Computed values

BiSbAs2 [R3m], +0.5% uniaxial strain along [1-100]
functional: HSEsol
calculated E_gap: 0.0 eV

orthorhombic Ti5Nb [#65]
functional: DFT-HSE06
calculated E_gap: 0.0 eV